vdW-DF3-opt2 run on monoclinic Sr₂Ag₄AlPbGe₂ (C2) (remark: doubtful: it includes the strain energy of another functional's geometry) finished: mixing energy relative to SrAg₂PbGe and SrAg₂AlGe in the Imm2 structure = -6.191 meV/atom